Formula  Space group  Case  Theory  Remark  Result
SrLa₃Ag₂Zn₂  Cm, #8  -  HSE06 hybrid DFT  -  electronic density of states near the Fermi level (within about 0.4 eV) 0.680 states/eV per atom
ThZrTiO₆  Cm, #8  -  DFT (PBEsol)  -  computed widest gap in the density of states around EF 3.290 eV; computed energy separation between the highest filled and lowest empty states 3.290 eV
fluorite-type TiH₂  -  (111) surface plane, 12.6 Å thick film  DFT-LDA  doubtful: the average over energy may be far from the value at the Fermi level itself, and can even change the other way  electronic density of states near the Fermi level (within about 0.2 eV) 0.723 states/eV per atom
BaN₃Cl  P2₁/m, #11  substitutional C impurity at the N site (CN) (3-fold site), 1 out of 18  HSE06 hybrid DFT  -  computed widest gap in the density of states around EF 2.673 eV; computed energy separation between the highest filled and lowest empty states 1.971 eV; total spin magnetic moment of the cell 1 Bohr magnetons; maximum local spin moment 0.289 Bohr magnetons
ThNCl  P4/nmm, #129  (100) surface plane, 12.1 Å thick film  DFT (PBEsol)  -  electron affinity χ 2.12 eV
MnCo2Se6  C2/m  sheet, 1 layer  HSE06 hybrid DFT  -  electron work function 6.11 eV
In₃Al₂N₂P₃  Imm2, #44  -  PET-OMAD-S (machine-learned potential)  -  lowest zone-centre optic mode frequency (negative when imaginary) 51.82 cm-1
ScIn₂Se₄  R3̄m, #166  ultrathin sheet, layer number N = 1  HSE06+D3(BJ)  -  electronic density of states near the Fermi level (within about 0.2 eV) 0.421 states/eV per atom
Ti₆RhNi₅  C2/m, #12  -  MACE-MPA-0 (machine-learned potential)  -  formation energy -0.43 eV/atom
Zr₅RuCo₄  P4/mmm, #123  -  DFT (PBEsol)  -  electronic density of states near the Fermi level (within about 0.2 eV) 0.998 states/eV per atom; maximum local spin moment 0.000 Bohr magnetons
Rb₂CuAuCl₂Br₄  I4/mmm, #139  substitutional Te impurity at the Br site (TeBr), 1 out of 12  DSH  -  computed energy separation between the highest filled and lowest empty states 0.169 eV; total spin magnetic moment of the cell 1 Bohr magnetons; maximum local spin moment 0.673 Bohr magnetons
FeCo₅Zn₂  I4/mmm, #139  (100) surface plane, 7.9 Å thick film  r2SCAN meta-GGA  -  electron work function 4.83 eV
Cd₂Zn₃O₅  R3̄m, #166  substitutional Mg impurity at the Zn site (MgZn) (site 1 of 2), 1 out of 12  DFT (PBEsol)  -  electronic density of states near the Fermi level (within about 0.4 eV) 0.158 states/eV per atom
Ca2In2Bi3  -  (001) film, about 10 Å thick ({0001} on the underlying hexagonal axes), with Ga for the outermost In  HSE06 hybrid DFT  -  computed bandgap energy 0.00 eV
Hf2Zr5TaON7  P1  middle pair  DFT (PBEsol)  -  electronic density of states near the Fermi level (within about 0.4 eV) 0.310 states/eV per atom
TiAl₅  Cmmm, #65  (100) surface plane, 7.9 Å thick film  PET-OMAD-S (machine-learned potential)  -  surface energy σ 1.44 J/m²